We ran r2SCAN meta-GGA on tetragonal Li₅SbSe in I4₁md and found that its volume per atom is 18.0 Å3/atom.